At the HSE06 level, SrPtSO<sub>6</sub> in P312, no. 149 shows a calculated min. direct gap of 4.028 eV. At the HSE12 level, MgHg3Te4 in I-42m shows a calculated min. direct gap of 0.972 eV. According to sX-LDA, Ge4SSeTe2 in R3m (at 3 GPa) has a calculated min. direct gap of 0.608 eV. According to LC-ωPBE+SOC, Cu2InAlO4 in C2/m has a calculated min. direct gap of 8.220 eV. At the GW (G₀W₀@HSE06) level, GaBP<sub>2</sub> in P-4m2, no. 115 (uniaxial strain ε = -0.8% along [100]) shows a calculated min. direct gap of 1.675 eV. At the HSE06 level, InSnF<sub>5</sub> in Immm, no. 71 shows a calculated min. direct gap of 3.953 eV. At the HSE06 level, AuAlTe<sub>2</sub> in I-42d, no. 122 (lattice parameters set to AuGaTe<sub>2</sub> values) shows a calculated min. direct gap of 1.144 eV. At the r2SCAN+D3(BJ) level, Ca<sub>3</sub>MgO<sub>4</sub> in Cmmm, no. 65 (uniaxial strain ε = +1.6% along [001]) shows a calculated min. direct gap of 4.526 eV.